r2SCAN run on orthorhombic NiGa3 in Pnma, #62 finished: L* = 83, CIELAB a* (+ red, − green) = 0.00, colour coordinate b* = 3, chroma in the CIE L*a*b* colour space = 3
r2SCAN run on HfZrPd2Cu2Ga2 in P-4m2 finished: L* = 73, CIELAB a* (+ red, − green) = 5, colour coordinate b* = 4, chroma in the CIE L*a*b* colour space = 6
r2SCAN run on tetragonal VCu2Zn3 in P4/mmm, #123 finished: L* = 83, CIELAB a* (+ red, − green) = -1, colour coordinate b* = 3, chroma in the CIE L*a*b* colour space = 3
r2SCAN run on tetragonal Y2Pt4Ge3Si in P-4m2, #115 finished: L* = 73, CIELAB a* (+ red, − green) = 2, colour coordinate b* = 9, chroma in the CIE L*a*b* colour space = 9
r2SCAN+rVV10 run on rhombohedral Y5BiSb4 in R-3m, #166 finished: L* = 69, CIELAB a* (+ red, − green) = 0.00, colour coordinate b* = 0.00, chroma in the CIE L*a*b* colour space = 0.00
r2SCAN run on Mg2Rh5B2As in P4/mbm finished: L* = 76, CIELAB a* (+ red, − green) = -1, colour coordinate b* = 2, chroma in the CIE L*a*b* colour space = 2
r2SCAN run on orthorhombic La5Pd in Cmmm, #65 finished: L* = 86, CIELAB a* (+ red, − green) = -2, colour coordinate b* = 5, chroma in the CIE L*a*b* colour space = 5
r2SCAN run on tetragonal DyNi4As2 in P42/mnm, #136 finished: L* = 75, CIELAB a* (+ red, − green) = 3, colour coordinate b* = 5, chroma in the CIE L*a*b* colour space = 6